Compound & Symmetry & System & Theory & Remark & Result \\
\hline
gaseous Hacac⁺ & - & doublet, cation of: acetylacetone (enol) & ωB97X-D3(BJ) & - & minimum C-H bond length 1.094 Å; max. C-H bond distance 1.104 Å; minimum bond length d$_{min}$(C–C) 1.460 Å; longest C–C bond distance 1.489 Å; minimum C-O bond length 1.237 Å; max. C-O bond distance 1.266 Å \\
amorphous SiO2 with 4.1 OH per nm² & - & reaction O-H* + MoF6 → O-MoF5* + HF at a full inhibitor layer of butylphosphonic acid (bound by BuPO3H2 + OH* → PC4H10O3* + H2O; 3.4 per nm²), less one molecule per cell,, 1.45 nm² cell & r2SCAN+rVV10 & an unconfirmed saddle; one patch of a glass that a learned potential made; the slab has a lower form & partial charge of the reacting O atom at the transition state from Bader analysis -1.38 e; partial charge of the reacting H atom at the transition state from Bader analysis 0.71 e; partial charge of the reacting Mo atom at the transition state from Bader analysis 3.17 e; partial charge of the reacting F atom at the transition state from Bader analysis -0.71 e \\
clean tungsten (110) surface & - & reaction Zr(NMe2)4 → C8H23N4Zr* + H* (by C-H scission; Zr(NMe2)4 = tetrakis(dimethylamido)zirconium) at a full inhibitor layer of butanethiol (bound by BuSH → C4H9* + S* + ½ H2; 2.7 per nm²), less one molecule per cell,, 1.48 nm² surface unit cell, gas-phase pressure of 10 Pa & transition-state theory on rev-vdW-DF2//r2SCAN+rVV10 & not checked against measurements; assumes that the H is carried off; from a constrained structure, not a true saddle; its electronic state is in doubt; other bonds change too; the top may be a constrained point on the way into the layer; with estimated vibrations & log10(net TOF / s⁻¹) at 150 °C, without competing reactions 2.4; log10(net TOF / s⁻¹) at 250 °C, without competing reactions 0.6; log10(net TOF / s⁻¹) at 350 °C, without competing reactions -0.6 \\
HfPdGe & P21/m & r2SCAN structure, axes b < a < c & HSE06 + Boltzmann transport with a constant mean free path & the same calculation in r2SCAN missed its lab check; so anisotropic that a polycrystal's value can lie far from the mean & Hall carrier concentration n$_H$ at 295 K (from the magnitude of the mean R$_H$) 0.563 ×10²² cm⁻³; Hall mobility μ$_H$ at 295 K per nanometer of mean free path 2.03 cm²/Vs \\